Q: What does DFT (PBEsol) give for the (221) surface of MgHfIr2 (space group Fm-3m)?
A: The surface energy is 2.53 J/m2.

Task: estimate the DFT (PBEsol) result for the (10-10) facet of trigonal TiV3C2As2 (space group P3m1).
Answer: surface energy 1.97 J/m2

Q: What does r2SCAN meta-GGA give for the (101) facet of tetragonal ordered ZnSn0.5Si0.5P2 (space group I-4)?
A: The surface energy is 0.90 J/m2.

Q: What does r2SCAN meta-GGA give for the (332) facet of tetragonal Th2Hg (space group I4/mcm)?
A: The surface energy is 1.10 J/m2.